Calculated properties

Crystal & Space group & Theory & Resistivity temperature coefficient α at 300 K [% per K] & 77 K resistivity [uOhm cm] & ρ_wire (8 nm, 300 K, best of three axes) [uOhm cm] & Current-weighted MFP at 300 K [nm] & Drude momentum relaxation time at 300 K [fs] & Electronic thermal conductivity from the Wiedemann–Franz law at 300 K [W m-1 K-1] \\
\hline
CsCl-type AuZn & - & r²SCAN & 0.34 & 2.5 & 22 & 9.2 & 5.0 & 70 \\
γ-MoNi3 & - & r²SCAN & 0.38 & 2.4 & 13 & 5.5 & 15 & 34 \\
CrB-type ThRh & - & PBEsol + spin-orbit coupling & 0.34 & 3.4 & 23 & 8.1 & 12 & 45 \\
YIr3B2 & #191 & PBEsol + spin-orbit coupling & 0.36 & 10 & 31 & 3.9 & 5.7 & 14 \\